Calculated properties

formula, space group, method, result
barium cerium(IV) phosphate, C2/c, r²SCAN, per-atom electron population of the occupied Ba(5p) states 6.0; band center ε_5p − E_VBM of occupied Ba states -10.05 eV; per-atom electron population of the occupied Ce(5d) states 1.3; band center ε_5d − E_VBM of occupied Ce states -3.49 eV; per-atom electron population of the occupied Ce(4f) states 0.8; band center ε_4f − E_VBM of occupied Ce states -1.34 eV
Bi₇O₆F₉, Aem2, r²SCAN, per-atom electron population of the occupied Bi(6s) states 1.8; band center ε_6s − E_VBM of occupied Bi states -8.01 eV; per-atom electron population of the occupied Bi(6p) states 1.2; band center ε_6p − E_VBM of occupied Bi states -3.78 eV; per-atom electron population of the occupied O(2p) states 5.0; band center ε_2p − E_VBM of occupied O states -2.16 eV
TaCdLaBaO₆, Cm, r²SCAN, per-atom electron population of the occupied Cd(4d) states 9.9; band center ε_4d − E_VBM of occupied Cd states -6.38 eV; per-atom electron population of the occupied Ta(5d) states 2.4; band center ε_5d − E_VBM of occupied Ta states -3.37 eV; per-atom electron population of the occupied O(2p) states 5.0; band center ε_2p − E_VBM of occupied O states -1.95 eV
TaNb2In, P4/mmm, r²SCAN, per-atom electron population of the occupied Ta(5d) states 4.0; centroid of the occupied Ta 5d PDOS (EF = 0) -1.92 eV; per-atom electron population of the occupied Nb(4d) states 4.3; centroid of the occupied Nb 4d PDOS (EF = 0) -2.02 eV; per-atom electron population of the occupied In(5s) states 1.0; centroid of the occupied In 5s PDOS (EF = 0) -6.48 eV
Fe₄HfAs₂, P4₂/mnm, r²SCAN, per-atom electron population of the occupied As(4p) states 3.9; centroid of the occupied As 4p PDOS (EF = 0) -5.22 eV
NaSbP₂O₈, C2/m, r²SCAN, per-atom electron population of the occupied Sb(5s) states 0.7; band center ε_5s − E_VBM of occupied Sb states -10.44 eV; per-atom electron population of the occupied Sb(5p) states 1.1; band center ε_5p − E_VBM of occupied Sb states -7.19 eV; per-atom electron population of the occupied P(3p) states 1.1; band center ε_3p − E_VBM of occupied P states -5.42 eV
Li4GaRh3O8, R-3m, r²SCAN, per-atom electron population of the occupied Ga(4s) states 0.6; band center ε_4s − E_VBM of occupied Ga states -6.52 eV; per-atom electron population of the occupied Ga(4p) states 0.7; band center ε_4p − E_VBM of occupied Ga states -5.72 eV; per-atom electron population of the occupied Rh(4d) states 7.4; band center ε_4d − E_VBM of occupied Rh states -2.41 eV
UY₂Rb₂S₆, C2/m, r²SCAN+rVV10, per-atom electron population of the occupied S(3p) states 4.8; band center ε_3p − E_VBM of occupied S states -2.66 eV
In₂Pt₆B, Fm3̄m, r²SCAN, per-atom electron population of the occupied Pt(5d) states 9.0; centroid of the occupied Pt 5d PDOS (EF = 0) -3.92 eV; per-atom electron population of the occupied In(5s) states 1.1; centroid of the occupied In 5s PDOS (EF = 0) -7.22 eV; per-atom electron population of the occupied In(5p) states 2.0; centroid of the occupied In 5p PDOS (EF = 0) -5.09 eV
BaVBF₁₀, Pnma, r²SCAN, per-atom electron population of the occupied Ba(5p) states 6.0; band center ε_5p − E_VBM of occupied Ba states -8.17 eV; per-atom electron population of the occupied V(3d) states 2.6; band center ε_3d − E_VBM of occupied V states -3.44 eV; per-atom electron population of the occupied B(2p) states 0.8; band center ε_2p − E_VBM of occupied B states -3.98 eV
UNaKF₆, P3̄, r²SCAN+U, per-atom electron population of the occupied K(3p) states 6.0; band center ε_3p − E_VBM of occupied K states -12.04 eV; per-atom electron population of the occupied U(6d) states 1.1; band center ε_6d − E_VBM of occupied U states -5.46 eV; per-atom electron population of the occupied U(5f) states 2.5; band center ε_5f − E_VBM of occupied U states -0.97 eV
SrZnF4, I41/a, r²SCAN, per-atom electron population of the occupied Zn(3d) states 9.9; band center ε_3d − E_VBM of occupied Zn states -2.40 eV; per-atom electron population of the occupied F(2p) states 5.8; band center ε_2p − E_VBM of occupied F states -1.65 eV